First-principles data

Task: estimate the RPBE result for BH3 adsorbed on bare Mo(110) (coverage 0.89 per nm², intact).
Answer: shortest B-Mo bond length between adsorbate and surface 2.31 Å